Calculated properties

Compound & Symmetry & Functional & Remark & Net moment [μB per atom] \\
\hline
Cs$_{2}$HfO$_{3}$ & Cmcm & DFT-r2SCAN & - & 0.00 \\
HfN$_{4}$Zr$_{3}$ & Pm$\bar{3}$m & DFT-r2SCAN & - & 0.00 \\
AlNa$_{3}$Te$_{3}$ & P2$_{1}$/c & DFT-r2SCAN & - & 0.00 \\
BiCaS$_{4}$Y & P2/m & r²SCAN+rVV10 & - & 0.00 \\
Ag$_{26}$F$_{27}$Sr & Fm$\bar{3}$m & DFT-r2SCAN & - & 0.00 \\
In$_{3}$O$_{2}$Y$_{9}$ & P$\bar{3}$m1 & DFT-r2SCAN & the magnetic order is undecided & 0.23 \\
Zr5Fe4As4 & R3m & DFT-r2SCAN & - & 0.00 \\
HfRu$_{2}$Ti & P4/mmm & DFT-r2SCAN & - & 0.00 \\
LiGeSbSe3 & Pmn21 & r²SCAN+rVV10 & - & 0.00 \\
Na2ZnV2O7 & P-421m & DFT-r2SCAN & - & 0.00 \\
CaP$_{2}$Zn$_{2}$ & P$\bar{3}$m1 & DFT-r2SCAN & - & 0.00 \\
DySbTe3 & R3m & r²SCAN+rVV10 & 4f moments left out & 0.00 \\
SrTh$_{31}$ & Pm$\bar{3}$m & DFT-r2SCAN & - & 0.00 \\
CdCu$_{2}$GeS$_{3}$Te & Cm & r²SCAN+rVV10 & - & 0.00 \\
YPd2Al3 & P6/mmm & DFT-r2SCAN & - & 0.00 \\
LiSiY & P$\bar{6}$2m & DFT-r2SCAN & - & 0.00 \\
Ca$_{2}$NiRh$_{3}$ & R$\bar{3}$m & DFT-r2SCAN & - & 0.00 \\
PtScSi & Pnma & DFT-r2SCAN & - & 0.00 \\
Si$_{4}$Ta$_{3}$Y$_{2}$ & P2$_{1}$/c & DFT-r2SCAN & - & 0.00 \\
Au$_{2}$CaO$_{8}$Sr$_{4}$ & I4/mmm & DFT-r2SCAN & - & 0.00 \\
AsTeY & Pnma & DFT-r2SCAN & - & 0.00 \\
Sm8Pd7TlSb16 & I-4m2 & DFT-r2SCAN & 4f moments left out & 0.00 \\
AlCu$_{2}$Zr$_{2}$ & Cmmm & DFT-r2SCAN & - & 0.00 \\
Be32AsSe31 & P-43m & DFT-r2SCAN & - & 0.00 \\
GeMoZr & Pnma & r²SCAN+rVV10 & - & 0.00 \\
GeIn$_{2}$S$_{4}$ & C2/m & DFT-r2SCAN & - & 0.00 \\
Ba$_{2}$F$_{20}$ReZr$_{3}$ & P1 & DFT-r2SCAN & the magnetic order is undecided & 0.12 \\
Ca$_{8}$O$_{40}$SiSn$_{15}$ & Cm & DFT-HSE06 & - & 0.00 \\
Ag$_{8}$Al$_{4}$Sr & I4/mmm & DFT-r2SCAN & - & 0.00 \\
BrGaTe & Pnnm & r²SCAN+rVV10 & - & 0.00 \\
BeHg$_{4}$Se$_{5}$ & I$\bar{4}$ & HSE06+D3 & - & 0.00 \\
STeTi & P3m1 & r²SCAN+rVV10 & - & 0.00 \\